* Pb2ZrTiO6 (R3m), C on Pb's site, on the 3a site with 9 O neighbours at a mean 2.77 Å, with the pure elements as reservoirs: r2SCAN with HSE06 band edges (remark: not checked against measurements) formation energy with Fermi level in mid gap 1.99 eV, most stable charge with Fermi level in mid gap 2 e
* 3C-SiC, lead-for-silicon substitution (Pb_Si), each chemical potential set to the energy per atom of the pure element: HSE06 (remark: not checked against measurements) formation energy with Fermi level in mid gap 4.92 eV, most stable charge with Fermi level in mid gap 0.00 e, formation energy with Fermi level at valence band top (charge 0) 4.92 eV
* t-ZrO2, chromium-for-zirconium substitution (Cr_Zr), each chemical potential set to the energy per atom of the pure element: r2SCAN with HSE06 band edges (remark: not checked against measurements) formation energy with Fermi level in mid gap 5.59 eV, most stable charge with Fermi level in mid gap -1 e
* 2H-WSe2 (P63/mmc), Mg on W's site, with the pure elements as reservoirs: r2SCAN+rVV10 with HSE06 band edges (remark: not checked against measurements) formation energy with Fermi level in mid gap 2.01 eV, most stable charge with Fermi level in mid gap -1 e
* rutile TiO2 (P42/mnm), interstitial B, with the pure elements as reservoirs: HSE06 (remark: a lower state may be missing; not checked against measurements) formation energy with Fermi level in mid gap -5.25 eV, most stable charge with Fermi level in mid gap 3 e, formation energy with Fermi level at valence band top (charge +3) -10.36 eV, formation energy with Fermi level at valence band top (charge +2) -7.18 eV